Simulation summary

Crystal  Space group  Case  Functional  Remark  Result
Cl-transfer step from adsorbed SiHCl$_2$ to the Cu(111) surface, SiHCl$_2$* → SiHCl* + Cl*  -  -  RPBE//rev-vdW-DF2  -  barrier height from the adsorbed reactant to the transition state 0.43 eV
monoclinic HfO$_2$  P2$_1$/c, no. 14  $\mathrm{O_{i}}$, charge -1, spin 1/2, about C1 symmetry, nucleus: Hf with 8 O at 2.06 to 2.31 Å, 2.1 Å from the atom with the most spin  PBEsol on HSE06 geometries  this charge is never the stable one; the isotropic part lacks core polarization  Hf-177 isotropic HFCC -20.9 MHz; dipolar ¹⁷⁷Hf hyperfine coupling constant T (A∥ = a$_{iso}$ + 2T) -0.49 MHz
8-cation-layer α-Al$_2$O$_3$(0001) slab (corundum, R-3c) in vacuum  -  indexed in a 4.8 × 4.8 × 13.0 Å basis, double-sided NH$_3$ adsorption, 1 per side per 20 Å² cell  r2SCAN on r2SCAN+rVV10 geometries  not checked against measurements; sensitive to the arrangement of H  absolute vacuum-level difference between the two surfaces 0.00 eV
InGaZnO$_4$ (amorphous, low density, 5.24 g/cm³)  -  O atom (bonded to 2 In and 2 Zn at 2.02 to 2.15 Å), sample 5, generated by quenching, no defect introduced  HSE06 on r2SCAN geometries  such values missed their lab check; a learned potential made the glass  ¹⁷O C_Q 1.62 MHz
a shorted capacitor of polar (Pca21) Hf0.5Zr0.5O2 (001) between Rh(001) electrodes  -  8 cation planes thick, ordered alloy, fcc Rh strained to fit the film, abrupt single-domain model, polarization counted from cubic fluorite  PBEsol on r2SCAN+rVV10 geometries  the same calculation in HSE06 missed its lab check; the electrode is strained by up to 6.2%; an electrode reconstructed  electron Schottky barrier height with polarization pointing away from the interface 1.96 eV; electron Schottky barrier height with polarization pointing toward the interface 2.33 eV; hole barrier height for polarization directed away from the interface 2.08 eV; φ$_{Bp}$ at the interface where P points from the film into the electrode 1.71 eV
adsorbed CH$_2$CHC(O)CHCHCHCH on Ni(111)  -  -  rev-vdW-DF2  this method missed its lab check; close to its periodic image, so may depend on the cell's size  E$_f$ [CH$_4$(g)/H$_2$O(g)/H$_2$(g) reference] 6.54 eV
Al  Fm-3m  cleavage through a sheet of Se on Al sites in the (111) plane, 3.63 Se per nm² or 1 per 4 primitive cells of the plane, neutral cell, cut between atomic planes 2.30 Å apart  r2SCAN+rVV10 on r2SCAN geometries  the same calculation in r2SCAN missed its lab check  relaxed ΔW$_{sep}$ per Se atom (bulk-to-surface E$_{seg}$, negative if embrittling) -2.02 eV; relative change in relaxed cleavage energy compared with the pristine crystal -53.4 %
amorphous Si$_3$N$_4$ film surface with NH$_2$ and NH site densities of 4.3 and 4.3 nm⁻², respectively  -  (1,3-cyclohexadiene)(p-cymene)ruthenium adsorbed on a full inhibitor layer of acetylacetone (enol) (bound by Hacac + NH2* → C5H7O2* + NH3; 3.4 per nm²), simulation cell cross-section 1.16 nm²  r2SCAN+rVV10  not checked against measurements; one patch of a glass that a learned potential made; the slab has a lower form  E$_{ads}$ of the molecule (negative = bound) -0.82 eV
gas-phase reaction WCl5(OiPr) → WCl4(OiPr) + Cl  -  -  ωB97M-V//PBE0-D3(BJ)  -  bond dissociation enthalpy at 298 K 199.9 kJ mol⁻¹; Gibbs free energy of reaction at 298 K and 1 bar 158 kJ mol⁻¹; Gibbs free energy of reaction at 500 K and 1 bar 129 kJ mol⁻¹; Gibbs free energy of reaction at 700 K and 1 bar 101 kJ mol⁻¹
C atom in an interstitial site of the asymmetric 22° (10 -9 -1 7)/(5 -11 6 7) GB in hcp Ru  -  position 42 in the MLIP stability order of 101 sites (most stable = 1), coverage of 0.84 solute atoms per nm²  DFT (r2SCAN)  the solute changed the boundary's structure  minimum C-Ru distance 1.93 Å; C solute Bader net charge -0.77 e; V$_{Vor}$ of solute C 9.6 Å^3
Y-substituted wurtzite AlN (33.3% cation-site substitution)  -  (0001) film, biaxial strain ε = +1%, one quasi-random cation arrangement in an Al$_{32}$Y$_{16}$N$_{48}$ cell  DFT (LDA)  not checked against measurements  basal-plane static dielectric constant at fixed strain 10.84; static dielectric constant along c at fixed strain 14.83
gaseous SeCl(OiPr)  -  name: chloro(isopropoxo)selenium  ωB97M-V without VV10//ωB97X-D3(BJ)  not checked against measurements  orientationally averaged static electronic polarizability 12.8 Å^3